interstitial F in loosely packed, low-density amorphous InGaZnO₄ (5.53 g/cm³) (at a site where it rests at charge -1 as a fluoride ion, with F bonded to Zn at 1.98 Å, In at 2.09 Å, Fermi level at the conduction band minimum, against ½F2) was studied in DD-PBE0 (remark: a learned potential made the glass; not checked against measurements; one site in one model), where its ΔEf (charge -1) equals -4.24 eV.